Computed values

Q: What does LAK on r2SCAN geometries give for ZnTe (F-43m) with Ga replacing 1.56% of the Zn atoms (2.8×10²⁰ cm⁻³) (periodic doping, neutral charge state, lattice vectors held at pristine r2SCAN+rVV10 values, SOC off) (remark: not checked against measurements)?
A: The calculated mean in-gap impurity-band position ⟨EIB⟩ − E_VBM (majority spin) is 1.60 eV, the calculated bottom of the majority-spin impurity band in the band gap, measured from the valence band maximum is 1.37 eV, the calculated E_top − E_VBM of the majority-spin in-gap impurity band is 1.66 eV, the occupation of the spin-up (majority) impurity band in the bandgap is 100 %, the Ga site-projected character of the majority-spin impurity band (IB) within the bandgap is 30 % and the weight on the first coordination shell of Ga of the majority-spin impurity band (IB) within the bandgap is 50 %.

Q: What does LDA give for indium-doped ZrO₂ in the polar Pca2_1 phase, In on 6.25% of cation sites with compensating V_O on 1.56% of O sites (uniform switching through the tetragonal structure, (111) film, ε_biax = 0%, one quasirandom Zr₃₀In₂O₆₃ cell) (remark: not checked against measurements)?
A: The ferroelectric switching barrier is 25.8 meV per formula unit, the relative energy of the reversed state (initial state = 0, dopants not redistributed) is 1.2 meV per formula unit and the spontaneous polarization Ps (half the switched charge along c) is 52.0 μC cm⁻².

Task: estimate the HSE06 result for substitutional Ge complexed with substitutional S in Si (charge +1, spin 1/2, about C3v symmetry, nucleus: Si with 3 Si at 2.35 Å and 1 Ge at 2.36 Å, 2.36 Å from the atom with the most spin, mean of 3 alike) (remark: the isotropic part lacks core polarization).
Answer: isotropic hyperfine constant a(²⁹Si) 11.8 MHz and ²⁹Si anisotropic HFCC A_aniso (A∥ = A_iso + 2A_aniso) 0.45 MHz

Task: estimate the transition-state theory on PBEsol with r2SCAN+rVV10's prefactor result for Hf adatom at a close-packed Cu(100) step (remark: the same calculation in r2SCAN+rVV10 missed its lab check on barriers; the adatom is metastable, as it's lower once it enters or rearranges the surface).
Answer: terrace diffusion hop rate per path at 25 °C 47 s⁻¹, terrace diffusion hop rate per path at 100 °C 6300 s⁻¹, terrace diffusion hop rate per path at 250 °C 1.7e+06 s⁻¹ and terrace diffusion hop rate per path at 400 °C 3.7e+07 s⁻¹

Q: What does HSE06 on r2SCAN geometries give for an O atom (bonded to 1 In and 2 Ga at 1.83 to 2.29 Å) in a-InGaZnO (In:Ga:Zn = 1:4:1) (quenched sample no. 4, free of defects) (remark: such values missed their lab check; a learned potential made the glass; the sign means little, as η is near 1)?
A: The ¹⁷O quadrupolar coupling constant C_Q is 5.68 MHz.

Q: What does harmonic transition-state theory on optB88-vdW//rev-vdW-DF2 give for the reaction Ta((CH3)3CN)(N(CH3)2)N* + H* → Ta((CH3)3CN)N* + HN(CH3)2* on N-terminated ε-TaN(10-11) (remark: the same calculation in rev-vdW-DF2 missed its lab check on barriers; the saddle is only one stage's, and another may be higher; DFT didn't follow the whole path)?
A: The 200 °C forward rate constant per site at unit coverages, log10(k/s⁻¹) is -12.7, the 300 °C forward rate constant per site at unit coverages, log10(k/s⁻¹) is -8.0, the 400 °C forward rate constant per site at unit coverages, log10(k/s⁻¹) is -4.8 and the log10 of the reverse rate coefficient in s⁻¹ per surface site at 300 °C, for unit coverages of the reacting species is 1.8.

Task: estimate the harmonic transition-state theory on RPBE//rev-vdW-DF2 result for the bond-breaking step MoBr₄* → MoBr₃* + bromine adatom on molybdenum (110) with a preadsorbed CO density of 10.7 nm⁻² (supercell area of 1.12 nm²) (remark: any barrier to entering the layer is left out; may be too fast, as any rise to the separated fragments isn't counted).
Answer: log10 of the reactive sticking coefficient at 300 °C, neglecting site blocking by the layer -17.1

Q: What does r2SCAN+rVV10 on rescaled rev-vdW-DF2 geometries give for Zr substituting for one Rh atom 0.7 Å beneath the stepped Rh(211) surface (remark: the same calculation in rev-vdW-DF2 missed its lab check on pure metals; the slab may have a lower magnetic state)?
A: The Zr_Rh defect formation energy with chemical potentials from solid Zr and solid Rh is -2.95 eV and the ΔE_seg (this site minus the equivalent site at 4.5 Å depth) is -0.91 eV.

Task: estimate the r2SCAN result for an In atom (bonded to 4 O at 2.03 to 2.08 Å) in amorphous In-Ga-O with In:Ga = 3:1 (quenched sample no. 7, free of defects) (remark: such values missed their lab check, which had only other elements; a learned potential made the glass).
Answer: C_Q(¹¹⁵In) -242 MHz and quadrupolar asymmetry 0.27

Q: What does HSE06 (relaxed in HSE06) give for interstitial H in a non-crystalline In-W-Zn mixed oxide (In:W:Zn = 3:1:2 by moles of metal) (sample #6, 155 atoms) (remark: a learned potential made the glass; the activation energy is too high, to judge by measurements on In-Ga-Zn oxides)?
A: The percolation threshold energy for long-range hopping above the most stable site, charge state +1 is 1.24 eV.

Q: What does transition-state theory on ωB97M-V//r2SCAN+rVV10 give for the reaction SiH2Cl2(g) + NH2* → NH(SiH2Cl)* + HCl(g) (exchange with a surface group; the two bonds swap partners) at a surface Ga atom on otherwise clean GaN(10-10) surface (H on an adjacent N, 1.32 nm² surface cell) (remark: not checked against measurements; a barrierless path may exist; a lower path may exist; the products lie above the transition state)?
A: The lg(r/s⁻¹) per free surface site, gas → TS, 1 Torr, 1100 °C is 4.4, the log k (base 10, s⁻¹) relative to an intermediate as the starting state, T = 700 °C is 6.8, the log k (base 10, s⁻¹) relative to an intermediate as the starting state, T = 900 °C is 8.1 and the log k (base 10, s⁻¹) relative to an intermediate as the starting state, T = 1100 °C is 9.0.

Task: estimate the HSE06 on r2SCAN geometries result for hexagonal SiC (4H, P6₃mc) containing 7.6×10²⁰ S atoms/cm³ in place of 1.56% of the C atoms (q = 0 dopants repeated periodically, hexagonal site bonded to 4 Si, r2SCAN lattice constants of the undoped host, Cₛ site symmetry, spin-orbit omitted) (remark: not checked against measurements; another form is close in energy, and other methods may prefer it).
Answer: conduction band edge shift ΔEc on doping (lowest split level) -1.144 eV, spectral weight (split conduction band edge, lowest level) 12 %, dopant-induced shift of the second-lowest CBM sublevel -0.044 eV, spectral weight carried by the second-lowest level arising from the conduction-band-edge splitting 75 %, change in energy on doping of the third-lowest component of the split conduction band edge 0.128 eV and SW of the third-lowest conduction-band-edge sublevel 8 %

Q: What does PBEsol ΔSCF on HSE06 geometries give for an O atom (bonded to 2 Al at 1.85 to 1.90 Å and 1 Ga at 1.92 Å; 4.5 Å from the defect's centre; 0.8 Å into the amorphous Al2O3 from the interface at the Ga face (0001) of GaN) at an N vacancy (charge +1; 1.5 Å into the GaN from the interface at the Ga face (0001) of GaN) in a stack of Al₂O₃/GaN(0001) interface (remark: atoms' shifts narrowly missed their lab check; one small model of the interface; the glass has partly ordered; includes a wider rearrangement of the stack; atoms move off their sites)?
A: The O 1s BE shift vs. the same atom without the defect is 0.09 eV, the initial-state O 1s binding energy shift relative to the same atom in the defect-free structure is 0.13 eV and the final-state component of the O 1s CLS vs. the same atom in the defect-free cell is -0.04 eV.

Task: estimate the r2SCAN-D4//ωB97X-D3(BJ) result for the protolysis of Ir(acac)(cod) by HCOOH in the gas phase, giving Ir(HCOO)(cod) and Hacac (Hacac: acetylacetone (enol), acac: acetylacetonate, cod: 1,5-cyclooctadiene) (remark: the same calculation in ωB97M-V missed its lab check on transition metals' reaction enthalpies).
Answer: ΔH of reaction at 298 K 48.6 kJ mol⁻¹

Task: estimate the optB88-vdW on rev-vdW-DF2 geometries result for an ordered monolayer of the carboxylic acid C7HF5O2 (R-COOH → RCOO* + ½ H2, R = pentafluorophenyl) on bare Ru(0001) surface (2-molecule cell, 3.97 molecules/nm²) (remark: not checked against measurements).
Answer: monolayer formation energy per molecule from the uncoated substrate and the vapor (negative values favorable) -2.14 eV

Q: What does DD-PBE0 on HSE06 geometries give for Al on the Zr site complexed with W on the Hf site in HfZrO₄ [Pc] (polar orthorhombic phase, Hf and Zr in alternate (001) planes, charge 0, spin 1/2, about C1 symmetry, nucleus: O with 1 W at 2.06 Å, 2 Zr at 2.12 to 2.24 Å, 1 Hf at 2.35 Å and 1 O at 2.37 Å, 2.06 Å from the atom with the most spin)?
A: The isotropic hyperfine parameter a for ¹⁷O is 0.06 MHz, the uniaxial hyperfine constant b of the oxygen-17 nucleus (A∥ = a + 2b) is -5.93 MHz, the nuclear quadrupole coupling constant of ¹⁷O is -3.05 MHz and the net unpaired spin inside the atomic Voronoi polyhedron is 0.040 electrons.

Q: What does r2SCAN give for an O atom (bonded to 3 Ga and 1 Zn at 1.94 to 2.07 Å) in amorphous Ga-Zn-O with Ga:Zn = 5:1 (quenched sample no. 6, free of defects) (remark: such values missed their lab check; a learned potential made the glass)?
A: The ¹⁷O quadrupolar coupling constant C_Q is -3.21 MHz and the quadrupolar asymmetry is 0.71.

Q: What does transition-state theory on RPBE//r2SCAN+rVV10 give for the reaction InMe3 → InMe2* + Me* (dissociative adsorption) on bare Cu2O(111) (cell area 1.24 nm²) (remark: r2SCAN+rVV10 missed its lab check on barriers; a lower path may exist; a more strongly bound state lies off this path; the gas binds more strongly elsewhere, from where a barrier would be higher; the reference surface relaxed to a lower form; the surface rearranged as it relaxed)?
A: The common logarithm of the rate coefficient in s⁻¹ for reaction from the adsorbed state at T = 100 °C is 10.3, the common logarithm of the rate coefficient in s⁻¹ for reaction from the adsorbed state at T = 200 °C is 10.8, the common logarithm of the rate coefficient in s⁻¹ for reaction from the adsorbed state at T = 300 °C is 11.1 and the common logarithm of the rate coefficient in s⁻¹ for reaction from the adsorbed state at T = 400 °C is 11.3.

Task: estimate the HSE06 result for Zn on Hf's site near the interface of amorphous HfO2 on amorphous In3GaZn2O8 (1.7 Å into the amorphous HfO2 from interface 2, at a site bonded to 6 O) (remark: one site in one model; involves a charge at which the stack's own anions bond to each other; not converged with the cell's size; this method missed its lab check).
Answer: E(+2/0) − EV, with EV of amorphous In₃GaZn₂O₈ 1.33 eV, EC − Et (+2/0, a-In₃GaZn₂O₈) 0.94 eV, E(+2/0) − EV, with EV of amorphous HfO₂ 1.27 eV, EC − Et (+2/0, a-HfO₂) 4.28 eV, E(0/-2) − EV, with EV of amorphous In₃GaZn₂O₈ 1.69 eV and EC − Et (0/-2, a-In₃GaZn₂O₈) 0.57 eV

Task: estimate the r2SCAN+rVV10 result for a single Ni adatom on Ta(100) (remark: this method missed its lab check on barriers).
Answer: hopping barrier along the easiest diffusion direction 1.331 eV and exchange diffusion barrier with a surface atom 1.843 eV

Task: estimate the HSE06 result for S on the C site complexed with N at an interstitial site in 4H-SiC [P6₃mc] (4H polytype, charge 0, spin 1/2, on the hexagonal site of C, about C1 symmetry, nucleus: S with 1 N at 1.59 Å and 3 Si at 2.07 to 2.37 Å, part of the defect, 2.14 Å from the atom with the most spin) (remark: this charge is never the stable one).
Answer: CQ(³³S) -32.9 MHz, η_EFG 0.67, net unpaired spin inside the atomic Voronoi polyhedron 0.022 electrons, PAW-sphere s spin population of the atom 0.006 electrons, p-orbital spin population in the atom's PAW sphere 0.010 electrons and d-orbital spin population in the atom's PAW sphere 0.002 electrons

Q: What does r2SCAN on HSE06 geometries give for Bi on the Si site in sinoite (Si₂N₂O) (charge -2, spin 1/2, about C1 symmetry, nucleus: N with 2 Si at 1.64 Å, 2.65 Å from the atom with the most spin) (remark: this charge is never the stable one)?
A: The net unpaired spin inside the atomic Voronoi polyhedron is 0.120 electrons.

Task: estimate the PBEsol result for defect-pyrochlore-type RbNbO₃ (zero applied stress) (remark: not checked against measurements; the perovskite cell is probably only metastable; the defect-pyrochlore cell's phonons weren't tested).
Answer: energy with the perovskite phase taken as zero 41.2 meV per formula unit

Task: estimate the HSE06 result for the polar Pca2₁ phase of Hf₀.₅Zr₀.₅O₂ with 6.25 cat.% Al and H on 3.12% of anion sites (zero pressure, one Hf₁₅Zr₁₅Al₂O₆₂H₂ SQS) (remark: not checked against measurements).
Answer: Hill bulk modulus, BH 201 GPa and Hill shear modulus, GH 100 GPa